Calculations on Ga substituting for Pb in zero-dimensional perovskite Cs4PbBr6 (R-3c) (1 in 4) with GGA-PBEsol yield a substitution energy of 1.28 eV. With r²SCAN+D3(BJ)-ATM, we obtain for ClF2GeRb (P21/m) a computed widest gap near the Fermi level of 3.972 eV and a computed gap between filled and empty levels of 3.972 eV. Measurements on In2Ge2O7 (C2/m) find a band gap of 4.43 eV. Calculations on thortveitite-type In2Ge2O7 (C2/m) with GW (G₀W₀@HSE06) yield a computed widest gap near the Fermi level of 4.544 eV and a computed gap between filled and empty levels of 4.544 eV. In experiments on CdSe0.4Te0.6 (alloy), the band gap is 1.32 eV (minimum of gap versus composition). Calculations on Cd5Se2Te3 (Imm2) with HSE12 yield a computed widest gap near the Fermi level of 1.613 eV and a computed gap between filled and empty levels of 1.613 eV. Calculations on a (10-10) slab of As2SiTi3Zr3 (P-62m) (film 12.0 angstroms in thickness) with DFT-LDA yield a computed band gap of 0.00 eV. With r2SCAN meta-GGA, we obtain for Li2RaGeTeSe3 (Cm) a volume of 28.5 Å³ per atom. Calculations on substitutional Cd on the Ag site (Cd_Ag) (site 1 of 3) in Ag3Co5Ti2 (P3m1) (x_Cd = 11.1%) with GGA-PBEsol yield a density of states within about 0.4 eV of the Fermi level of 1.039 states/eV per atom, a spin polarisation near the Fermi level of -45.16 %, a net spin moment of the cell of 24.29 μB and a largest spin moment on one atom of 1.677 μB. With r²SCAN-L, we obtain for AgMnS4Ti (Imma) a density of states within about 0.4 eV of the Fermi level of 0.407 states/eV per atom and a largest spin moment on one atom of 3.310 μB. With PET-OMat-S (machine-learned potential), we obtain for CoHf3Rh2 (P4/mmm) a bulk modulus of 170 GPa. With PET-OMAD-S (machine-learned potential), we obtain for a neutral Pt vacancy defect (Vac_Pt) in HfPdPtSc (F-43m) (32-atom supercell, referenced to the pure elements) a defect formation energy of 2.99 eV. With DD-PBE0, we obtain for Ge2HfO8Ti (Cm) a computed widest gap near the Fermi level of 5.186 eV and a computed gap between filled and empty levels of 5.186 eV. With SCAN+rVV10, we obtain for GeSi7 (R-3m) (+0.8% biaxial epitaxial strain on (0001), i.e. {111} referred to the cubic parent cell) a density of states within about 0.4 eV of the Fermi level of 0.441 states/eV per atom. Calculations on MgBeCdSe3 (Cc) with GGA-PBEsol yield a hole mass (harmonic mean over directions) of 0.436 m_e and an energy of mixing from Be2CdSe3 and Mg2CdSe3 in the Cc structure of 8.721 meV/atom. Calculations on the (10-10) surface of Sc4Ru3Ga (R-3m) (3.9 Å film) with r²SCAN+SOC yield a density of states within about 0.2 eV of the Fermi level of 0.650 states/eV per atom. Calculations on a (11-20) slab of silver aluminium diselenide (AgAlSe2) (P3m1) (film 7.4 angstroms in thickness) with mTASK yield an electron affinity of 2.24 eV. Calculations on MgMo2O8Zn (P2) with GGA-PBEsol yield a volume of 10.9 Å³ per atom. With AM05, we obtain for Br2Cl3Cs2OW (Fmm2) (remark: doubtful: the average over energy may be far from the value at the Fermi level itself, and can even change the other way) a density of states within about 0.4 eV of the Fermi level of 0.284 states/eV per atom. Calculations on CoHf2Sn (P21/m) with r2SCAN meta-GGA yield a volume of 19.4 Å³ per atom. With GGA-PBEsol, we obtain for a neutral Mn antisite on the Sc site (Mn_Sc) in MnRuScSi2 (I-4m2) (25-atom supercell, referenced to the pure elements) a defect formation energy of 3.27 eV. With SG4, we obtain for substitutional Sn on the Zn site (Sn_Zn) (6-fold site) in AuY2Zn5 (P21/m) (1 of 20 replaced) (remark: doubtful: it includes the strain energy of another functional's geometry) a substitution energy of -0.32 eV. Calculations on a (100) slab of B2V2Zr (I4/mmm) (film 5.1 angstroms in thickness) with PBEsol+SOC yield a computed band gap of 0.00 eV. With GGA-PBEsol, we obtain for a neutral Te vacancy defect (Vac_Te) in Pb4S3Te (Amm2) (32-atom supercell, referenced to the pure elements) a defect formation energy of 1.75 eV. Calculations on a neutral Ba interstitial (Ba_i) in Ba2Ga4SnZn3 (P-4m2) (30-atom host supercell) with HSE06 hybrid DFT yield a density of states within about 0.4 eV of the Fermi level of 0.242 states/eV per atom. With PET-OMAD-S (machine-learned potential), we obtain for a neutral Al antisite on the Cu site (Al_Cu) in Ag2Al2Cu (Imm2) (35-atom supercell, referenced to the pure elements) a defect formation energy of -0.03 eV.